Computed values

NaGaBr2 (P4/mmm) by r²SCAN + spin-orbit coupling => magnitude of the valence-band spin splitting 0.00 meV, spin-splitting parameter α of the valence band 0.00 eV Å, conduction-band spin splitting 0.00 meV, spin-splitting coefficient α for conduction electrons 0.00 eV Å